Computed values

## reaction in water of the NH2O⁻ anion with the silicon nitride model compound Si(NH2)3-N(SiH3)2 to break the Si–N bond, 3 extra explicit H2O, [etchant] = 1 M, associative pathway
ωB97M-V/C-PCM//B3LYP-D4 results
remark: this method missed its lab check
Gibbs free energy of the reactant complex relative to the separated reactants at 25 °C: 27.9 kJ mol⁻¹
ΔG_TS1 relative to the sum of the isolated reactants (Si–O bond making, T = 25 °C): 102.4 kJ mol⁻¹
Gibbs free energy of the intermediate (adduct) relative to the separated reactants at 25 °C: 26.9 kJ mol⁻¹
Gibbs free energy of TS2 (Si–N bond cleavage) relative to the separated reactants at 25 °C: 55.5 kJ mol⁻¹
Gibbs free energy of the product complex relative to the separated reactants at 25 °C: -1.4 kJ mol⁻¹

## amorphous mixed oxide of indium, gallium and zinc in the atomic proportions 4:2:3, O atom (bonded to 2 In and 2 Zn; 3.34 Å from the defect) at interstitial H (charge +1; as a hydroxyl; nearest metals Zn at 2.3 Å, Zn at 2.4 Å, Zn at 2.4 Å, In at 2.5 Å and Ga at 3.0 Å)
HSE06 on r2SCAN geometries results
remark: such values missed their lab check; a learned potential made the glass; the sign means little, as η is near 1
¹⁷O quadrupolar coupling constant C_Q: -2.77 MHz

## NiSi2 in Fm-3m, unsupported (111) film with a thickness of 0.31 nm, made, 3-atomic-layer slab, Si-terminated on both sides, unrelaxed spacing of 0.78 Å to the subsurface Ni layer
RPBE on rescaled r2SCAN geometries results
remark: this method missed its lab check on elements' work functions
Φ: 4.34 eV

## Σ5 (430)/(100)[001] asymmetric tilt grain boundary in diamond-cubic Si
PBEsol results
remark: not checked against measurements
work of separation into two free surfaces: 2.63 J m-2

## otherwise clean Si(001)-(2×1) with one Ga substituent in the nearest equivalent top site unbonded to the site, reaction H* + H* → H2(g) (recombinative desorption) at neighbouring atoms of two dimers in one row (Si-H and Si-H), surface supercell of 2.36 nm²
transition-state theory on RPBE//r2SCAN+rVV10 results
remark: r2SCAN+rVV10 missed its lab check on barriers; a bare dimer is flat rather than buckled in some state
lg(k/s⁻¹) at 400 °C: -0.8
lg(k/s⁻¹) at 600 °C: 2.6
lg(k/s⁻¹) at 800 °C: 4.8
lg(k/s⁻¹) at 1000 °C: 6.3

## H_i at the (011) twin in C54 TiSi2, most stable interstitial site, one solute atom per 1.13 nm², with a the shortest axis and c the longest
r2SCAN results
remark: not checked against measurements
ΔE for moving the solute from an interstitial site in bulk TiSi2 to the segregation site (negative = downhill): -0.45 eV

## interstitial N2 in amorphous In-Ga-O (In:Ga = 1:2), site: beside a void, form at q = 0: N2 molecule, metal bonds: In at 2.62 Å on the first N, none on the second N, EC − EF = 0 eV, reference: N2(g)
HSE06 (relaxed in HSE06) results
remark: a learned potential made the glass; not checked against measurements; without dispersion; one site in one model
energy required to form the defect in charge state 0: 2.11 eV

## wurtzite AlN alloyed with Ga at 66.7% of the cation sites, unstressed, disorder represented by a single Ga32Al16N48 quasirandom cell
HSE06 results
remark: the same calculation in r2SCAN+rVV10 missed its lab check
high-frequency dielectric constant perpendicular to the c axis: 4.74
extraordinary component of the high-frequency dielectric tensor, E ∥ c: 4.88

## Al3Nb in I4/mmm, chlorine displaced off-center from the niobium lattice site, TiAl3 prototype, Pearson symbol tI8
r2SCAN results
relaxation volume in a 256-site supercell: 9.8 Å³
shortest defect–Al distance: 2.43 Å
off-center displacement of the Cl defect atom: 1.01 Å
QTAIM charge of the Cl defect atom: -1.31 e

## few-layer WSe2 (5 layers, AbA BcB AbA BaB AbA stacking order), bottom-up stacking notation, uppercase anions
r2SCAN+rVV10 results
remark: not checked against measurements
interlayer binding energy per van der Waals gap: 22.21 meV Å⁻²
electrostatic potential jump from the vacuum below to the vacuum above: 0.7 mV
vertical electric polarisation P_2D (upwards taken as positive): 0.006 pC/m

## Sn–O bond cleavage in Sn(CH3)(OH)2-OSn(OH)2CH3 (tin-oxo photoresist cluster model) by NH3 in aqueous solution, plus 3 explicit H2O, etchant conc. 1 M, route beginning with attachment of the incoming group to the metal
B3LYP-D4/C-PCM results
remark: this method missed its lab check; the metal has fewer neighbors than in many solids, so may react far more easily than its film; the metal may hold too few waters; ωB97M-V's barriers on metals are below measured ones; forms with a further bridge, which can be much lower, were left out
ΔG at 25 °C from the lower to the upper of the two points defining the ωB97M-V barrier: 28.3 kJ mol⁻¹

## wurtzite GaN in P63mc, Au on Ga's site, net spin 2 μB at charge 0 and 1 μB at charge -1
r2SCAN results
remark: such barriers missed their lab check, and real ones can be far lower
electron capture barrier from Marcus theory (initial charge state 0): 0.42 eV
ΔEb for h⁺ capture (Marcus), initial charge state -1: 0.34 eV